First-principles data

We ran LAK on r2SCAN geometries on an O atom (neighbours Zn at 1.85 Å (which has 3 O), Zn at 1.92 Å (4 O), In at 2.09 Å (5 O); 2.56 Å from the defect) at an O vacancy with one H 3.0 Å away (charge 0; as H on metal; the missing O was bonded to 2 In and 2 Zn; the metals nearest to the vacant site are In at 1.8 Å, Zn at 2.1 Å, Zn at 2.1 Å, Zn at 2.5 Å and Zn at 3.4 Å) in amorphous In-Ga-Zn-O (In:Ga:Zn = 2:1:3) (remark: not checked against measurements; a learned potential made the glass; the structure isn't a minimum in HSE06; this form is never the stable one in HSE06) and found that its isotropic ¹⁷O hyperfine coupling is -46.6 MHz, its principal ¹⁷O hyperfine value (smallest in size) is -38.8 MHz, its principal ¹⁷O hyperfine value (middle in size) is -38.8 MHz and its principal ¹⁷O hyperfine value (largest in size) is -62.2 MHz.

When an O atom (neighbours Ga at 1.89 Å (which has 3 O), Ga at 1.98 Å (5 O), Zn at 2.04 Å (4 O), Zn at 2.24 Å (5 O); 3.48 Å from the defect) at an O vacancy holding one H (charge 0; as H on metal; the missing O was bonded to 2 In, 1 Ga and 1 Zn; nearest metals In at 2.0 Å, Zn at 2.2 Å, Ga at 2.4 Å, In at 2.9 Å and Ga at 3.5 Å) in amorphous In-Ga-Zn-O (In:Ga:Zn = 2:3:1) is calculated with HSE06 on r2SCAN geometries (remark: not checked against measurements; a learned potential made the glass; it may ionize in a larger cell; this form is never the stable one in HSE06), the isotropic ¹⁷O hyperfine coupling is -64.0 MHz, the principal ¹⁷O hyperfine value (smallest in size) is -43.0 MHz, the principal ¹⁷O hyperfine value (middle in size) is -44.0 MHz and the principal ¹⁷O hyperfine value (largest in size) is -104 MHz.